Compound & Symmetry & Method & Result \\
\hline
Ag3ZnAl2 & Pmmn & r2SCAN & unscreened Drude plasma energy 6.95 eV; lowest principal unscreened plasma frequency 6.52 eV; lowest plasmon excitation energy 10.35 eV; LSPR quality factor −ε′/ε″ (λ = 633 nm) 0.41; solar absorptance of an opaque sample 27 %; VLT (10 nm film) 16 % \\
Sr2IrCu3Ga4 & P-4m2 & r2SCAN & unscreened Drude plasma energy 4.66 eV; lowest principal unscreened plasma frequency 3.04 eV; lowest plasmon excitation energy 13.10 eV; LSPR quality factor −ε′/ε″ (λ = 633 nm) 0.97; solar absorptance of an opaque sample 31 %; VLT (10 nm film) 35 % \\
BaSrAg2Zn2 & P-3m1 & r2SCAN & unscreened Drude plasma energy 4.53 eV; lowest principal unscreened plasma frequency 2.92 eV; lowest plasmon excitation energy 8.07 eV; LSPR quality factor −ε′/ε″ (λ = 633 nm) 1.0; solar absorptance of an opaque sample 30 %; VLT (10 nm film) 40 % \\
Zr6MnSi2 & P-62m & r2SCAN & unscreened Drude plasma energy 2.54 eV; lowest principal unscreened plasma frequency 2.02 eV; lowest plasmon excitation energy 16.88 eV; LSPR quality factor −ε′/ε″ (λ = 633 nm) 0.04; solar absorptance of an opaque sample 42 %; VLT (10 nm film) 24 % \\
La3Ru2Sn3 & C2/m & r2SCAN & unscreened Drude plasma energy 2.85 eV; lowest principal unscreened plasma frequency 2.32 eV; lowest plasmon excitation energy 13.01 eV; solar absorptance of an opaque sample 45 %; VLT (10 nm film) 23 %; bandwidth of hyperbolic dispersion 0.00 eV \\
NbNiSb & Pnma & r2SCAN & unscreened Drude plasma energy 1.81 eV; lowest principal unscreened plasma frequency 1.69 eV; lowest plasmon excitation energy 19.38 eV; solar absorptance of an opaque sample 45 %; VLT (10 nm film) 23 %; bandwidth of hyperbolic dispersion 0.00 eV \\
Ta2ReBe2 & P4/mbm & r2SCAN & unscreened Drude plasma energy 3.86 eV; lowest principal unscreened plasma frequency 3.07 eV; lowest plasmon excitation energy 22.45 eV; solar absorptance of an opaque sample 45 %; VLT (10 nm film) 19 %; bandwidth of hyperbolic dispersion 0.00 eV \\
BaSn2Sb2 & I4/mmm & r2SCAN+rVV10 & unscreened Drude plasma energy 4.98 eV; lowest principal unscreened plasma frequency 1.49 eV; lowest plasmon excitation energy 11.78 eV; solar absorptance of an opaque sample 43 %; VLT (10 nm film) 21 %; bandwidth of hyperbolic dispersion 0.15 eV \\
Pd4SbTe & Cmc21 & r2SCAN & unscreened Drude plasma energy 3.28 eV; lowest principal unscreened plasma frequency 2.11 eV; lowest plasmon excitation energy 13.25 eV; LSPR quality factor −ε′/ε″ (λ = 633 nm) 0.41; solar absorptance of an opaque sample 39 %; VLT (10 nm film) 32 % \\
YNi2Al2 & I4/mmm & r2SCAN & unscreened Drude plasma energy 5.09 eV; lowest principal unscreened plasma frequency 4.62 eV; lowest plasmon excitation energy 15.05 eV; LSPR quality factor −ε′/ε″ (λ = 633 nm) 0.63; solar absorptance of an opaque sample 36 %; VLT (10 nm film) 40 % \\
CaAu2Zn3 & P6/mmm & r2SCAN & unscreened Drude plasma energy 6.68 eV; lowest principal unscreened plasma frequency 5.82 eV; lowest plasmon excitation energy 8.29 eV; LSPR quality factor −ε′/ε″ (λ = 633 nm) 1.6; solar absorptance of an opaque sample 24 %; VLT (10 nm film) 39 % \\
Ag5Al3 & Fmm2 & r2SCAN & unscreened Drude plasma energy 7.09 eV; lowest principal unscreened plasma frequency 6.61 eV; lowest plasmon excitation energy 9.34 eV; LSPR quality factor −ε′/ε″ (λ = 633 nm) 1.1; solar absorptance of an opaque sample 22 %; VLT (10 nm film) 23 % \\